First-principles data

Within DFT-r2SCAN, YPtP (P6_3/mmc) is found to have a bulk modulus of 137 GPa.
Within DFT-HSE06, scheelite-type ErVO4 (remark: 4f levels left out) is found to have a theoretical least direct gap of 4.27 eV.